* AlH3 (space group R-3c), (11-20) surface, 11.2 Å film: AM05 VBM depth below vacuum 6.3 eV
* NiFe₃ (space group Cmmm), (010) face, 3.9 Å slab: DFT (PBEsol) work function φ 4.9 eV
* MoTiN₂ (space group P3m1), neutral V_Mo (site 1 of 2), relative to the pure elements, supercell of 32 atoms: WC (remark: doubtful: it includes the strain energy of another functional's geometry) E_f 2.6 eV
* InCuSe₂ (space group R3m): PET-MAD-S 1.6 (machine-learned potential) lowest ω_opt(Γ) (< 0 if imaginary) 34.10 cm^-1